At the rev-vdW-DF2 level, Bi1 S3 Si1 [R-3, no. 148] shows a calculated band gap of 1.0 eV.
At the RPA, on RPBE's structures level, the (11-20) face of wurtzite beryllium telluride (sites: 1) shows an adsorption energy of CO in the RPA of -0.40 eV.